{"formula": "trigonal AgIn2LaBi2", "sg": "P-3m1, trigonal", "xc": "vdW-DF-C09", "E_f [eV atom⁻¹]": -0.21}
{"formula": "orthorhombic Rb2CuBrCl2I", "sg": "Amm2, orthorhombic", "xc": "PBEsol+DMFT", "remark": "not the ground state", "long-time d-shell moment in the paramagnet (maximum over sites) [μ_B]": 0.061, "maximum instantaneous local moment of a d shell [μ_B]": 0.348, "m*/m_band": 1.018}
{"formula": "Ag2AuCu5", "sg": "Amm2", "xc": "EAM (force field)", "energy relative to the Cmmm ordering [meV per atom]": -10.14}
{"formula": "monoclinic W3AgO8", "sg": "C2/m, monoclinic", "xc": "AM05", "V/N [Å³ per atom]": 24.9}
{"formula": "tetragonal Ti3W2Rh", "sg": "I4/mmm, tetragonal", "case": "ordered, space group I4/mmm, 56% unlike pairs", "xc": "LDA", "remark": "doubtful: it includes the strain energy of another functional's geometry", "energy relative to the P4/mmm ordering [meV per atom]": -1.137}
{"formula": "hexagonal dinickel germanide", "sg": "P-62m, hexagonal", "case": "+2% (0001) biaxial strain", "xc": "r²SCAN", "lattice strain perpendicular to the (0001) planes [%]": -3.064}
{"formula": "Co4Pd3Cu", "sg": "Immm", "xc": "GGA-PBEsol", "V/N [Å³ per atom]": 12.3}
{"formula": "tetragonal MoAg4", "sg": "I4/mmm, tetragonal", "xc": "PET-MAD-S 1.6 (machine-learned potential)", "lowest optical-branch frequency at the BZ center (negative for an imaginary mode) [cm^-1]": 48.38}
{"formula": "Ca2Pd3AgSn4", "sg": "P-4m2", "xc": "optB88-vdW", "remark": "doubtful: it includes the strain energy of another functional's geometry", "E_f [eV atom⁻¹]": -0.54}
{"formula": "tetragonal PrRhNiGeSb", "sg": "P4/nmm, tetragonal", "xc": "GGA-PBEsol", "V/N [Å³ per atom]": 18.1}
{"formula": "IrIn2BiO8", "sg": "Cmmm", "case": "+1.6% biaxial strain in the (001) plane", "xc": "SevenNet-l3i5 (machine-learned potential)", "V/N [Å³ per atom]": 13.5}
{"formula": "tetragonal Sr3HfFe2O9", "sg": "P4/mmm, tetragonal", "xc": "SevenNet-l3i5 (machine-learned potential)", "bulk elastic modulus [GPa]": 138}
{"formula": "cubic Na2IrBr6", "sg": "Fm-3m, cubic", "xc": "HSE", "density of states within about 0.2 eV of the Fermi energy [states/eV per atom]": 0.748}
{"formula": "WMo", "sg": "Cmm2", "case": "+2% biaxial strain in the (001) plane", "xc": "r²SCAN", "V/N [Å³ per atom]": 16.2}
{"formula": "In2Al2NAs3", "sg": "Amm2", "case": "+2.25% shear strain between [100] and [001]", "xc": "HSE", "remark": "doubtful: the average over energy may be far from the value at the Fermi level itself, and can even change the other way", "density of states within about 0.2 eV of the Fermi energy [states/eV per atom]": 0.060}
{"formula": "hexagonal TaVIr6", "sg": "P-6m2, hexagonal", "xc": "MACE-MPA-0 (machine-learned potential)", "modulus of rigidity (Hill average) [GPa]": 169.8, "Hill Young's modulus EH [GPa]": 438.7, "C11 [GPa]": 641.6, "C12 [GPa]": 239.6, "C13 [GPa]": 215.5, "C33 [GPa]": 553.3}
{"formula": "tetragonal TaPt2Ni", "sg": "I4/mmm, tetragonal", "xc": "r2SCAN-L", "E_f [eV atom⁻¹]": -0.62}
{"formula": "Ir2NiCu2Al5", "sg": "Cm", "xc": "GGA-PBEsol", "density of states within about 0.2 eV of the Fermi energy [states/eV per atom]": 0.400}
{"formula": "Ti3Co2Cu2", "sg": "I4/mmm", "xc": "GGA-PBEsol", "E_f [eV atom⁻¹]": -0.16}
{"formula": "monoclinic Sr2HfPtO6", "sg": "C2/m, monoclinic", "case": "at 5 GPa", "xc": "r²SCAN", "remark": "doubtful", "hole eff. mass (directional harmonic avg.) [m0]": 2.910}
{"formula": "triclinic C7H5NS5", "sg": "P-1, triclinic", "case": "-1.5% uniaxial deformation along [100]", "xc": "r2SCAN+D3(BJ)", "largest S–ligand distance in the first coordination shell [angstrom]": 1.699, "mean transverse strain ε_trans [%]": 0.384}
{"formula": "rhombohedral Ni2CuAl4", "sg": "R-3m, rhombohedral", "xc": "HSE", "V/N [Å³ per atom]": 14.9}
{"formula": "tetragonal SrMoPO2", "sg": "P4/mmm, tetragonal", "case": "at 12 GPa", "xc": "r²SCAN", "cell length a [angstrom]": 3.955, "lattice constant c [angstrom]": 4.667, "mass density [g/cc]": 5.609, "average nearest-neighbor distance [angstrom]": 2.212, "min. Sr–1NN distance [angstrom]": 2.796, "largest Sr–ligand distance in the first coordination shell [angstrom]": 3.059}
{"formula": "cubic LiCu3ZrTe4", "sg": "P-43m, cubic", "xc": "HSE03", "computed electronic band gap [eV]": 1.98}